DFT results

r2SCAN+D3(BJ) run on C10H6O6 in C2/c, at 4.5 GPa finished: wavenumber of the lowest-lying optical phonon at the Brillouin zone centre (negative if imaginary) = 81.14 1/cm
PET-OMAD-S (machine-learned potential) run on CdGa5Ba5 in P-6m2, hexagonal finished: wavenumber of the lowest-lying optical phonon at the Brillouin zone centre (negative if imaginary) = 37.27 1/cm
optPBE-vdW run on BiKSTe in R3m, rhombohedral finished: wavenumber of the lowest-lying optical phonon at the Brillouin zone centre (negative if imaginary) = 59.49 1/cm
rVV10 run on crystalline borazine (BNH2) finished: wavenumber of the lowest-lying optical phonon at the Brillouin zone centre (negative if imaginary) = 48.05 1/cm
PBEsol run on ZnHg2MgS4 in R3m, rhombohedral finished: wavenumber of the lowest-lying optical phonon at the Brillouin zone centre (negative if imaginary) = 21.78 1/cm
MACE-MPA-0 (machine-learned potential) run on TlS in I4/mcm, on the lattice of TlSe finished: wavenumber of the lowest-lying optical phonon at the Brillouin zone centre (negative if imaginary) = -33.79 1/cm
MACE-MPA-0 (machine-learned potential) run on AlIn2As3 in Cmcm, orthorhombic finished: wavenumber of the lowest-lying optical phonon at the Brillouin zone centre (negative if imaginary) = -56.37 1/cm
HSE06 run on ZnPd2Ag in P4/mmm, tetragonal, starting from the P4/mmm structure finished: wavenumber of the lowest-lying optical phonon at the Brillouin zone centre (negative if imaginary) = 109.0 1/cm
PET-OMAD-S (machine-learned potential) run on Ga2In2PSb3 in P4mm, tetragonal finished: wavenumber of the lowest-lying optical phonon at the Brillouin zone centre (negative if imaginary) = -62.01 1/cm
MACE-MPA-0 (machine-learned potential) run on In4Pt2LuY in Amm2, orthorhombic finished: wavenumber of the lowest-lying optical phonon at the Brillouin zone centre (negative if imaginary) = 60.38 1/cm
PET-MAD-S 1.6 (machine-learned potential) run on AuCuIn2Pb4 in P3m1 finished: wavenumber of the lowest-lying optical phonon at the Brillouin zone centre (negative if imaginary) = 34.55 1/cm
LDA run on Bi2O2ClBr, sheet, -1% biaxial strain in its plane finished: wavenumber of the lowest-lying optical phonon at the Brillouin zone centre (negative if imaginary) = 70.87 1/cm
MACE-MPA-0 (machine-learned potential) run on Al2Co2Si in P-3m1, trigonal finished: wavenumber of the lowest-lying optical phonon at the Brillouin zone centre (negative if imaginary) = 198.5 1/cm
HSE06 run on GaNi6Mg in P4/mmm, tetragonal finished: wavenumber of the lowest-lying optical phonon at the Brillouin zone centre (negative if imaginary) = 141.2 1/cm
HSE06 run on Ni2Ca3Sr2 in C2/m, monoclinic finished: wavenumber of the lowest-lying optical phonon at the Brillouin zone centre (negative if imaginary) = 67.70 1/cm
PBEsol run on AlCo3Ta2 in P4/mmm, tetragonal finished: wavenumber of the lowest-lying optical phonon at the Brillouin zone centre (negative if imaginary) = 85.09 1/cm